Calculated properties

transition-state theory on ωB97M-V//r2SCAN+rVV10 with a CCSD(T) cluster correction run on H-passivated Si(001)-(2×1), reaction BCl3(g) + H* → BCl2* + HCl(g) (exchange with a surface group; the two bonds swap partners) at a surface Si atom, surface cell area 2.36 nm² (remark: not checked against measurements) finished: log10 of the rate of crossing the barrier in s⁻¹ (from the gas at 1 Torr, per free site, 400 °C) = -8.5, log10 of the rate of crossing the barrier in s⁻¹ (from the gas at 1 Torr, per free site, 600 °C) = -6.0, log10 of the rate of crossing the barrier in s⁻¹ (from the gas at 1 Torr, per free site, 800 °C) = -4.3, log10 of the rate of crossing the barrier in s⁻¹ (from the gas at 1 Torr, per free site, 1000 °C) = -3.2, log10 of the rate constant of crossing the barrier in s⁻¹ (from the adsorbed state, 400 °C) = -0.1, log10 of the rate constant of crossing the barrier in s⁻¹ (from the adsorbed state, 600 °C) = 2.7
transition-state theory on HSE06-D3(BJ)//r2SCAN+rVV10 run on α-cristobalite SiO2(101) with 4.9 single Si-OH groups per nm², reaction O-AlCl2* + H2O → O-AlCl(OH)* + HCl (co-reactant's ligand exchange; following O-H* + AlCl3 → O-AlCl2* + HCl; the grafted Al is bonded to one O and one OH of the surface), surface cell area 1.63 nm² (remark: r2SCAN+rVV10 missed its lab check on barriers; a higher saddle may lie on the way; the products lie above the transition state) finished: log10 of the rate of crossing the barrier in s⁻¹ (from the gas at 1 Torr, per free site, 200 °C) = -0.9, log10 of the rate of crossing the barrier in s⁻¹ (from the gas at 1 Torr, per free site, 300 °C) = -0.5, log10 of the rate of crossing the barrier in s⁻¹ (from the gas at 1 Torr, per free site, 400 °C) = -0.2, log10 of the rate constant of crossing the barrier in s⁻¹ (from the adsorbed state, 100 °C) = -3.2, log10 of the rate constant of crossing the barrier in s⁻¹ (from the adsorbed state, 200 °C) = 0.1, log10 of the rate constant of crossing the barrier in s⁻¹ (from the adsorbed state, 300 °C) = 2.3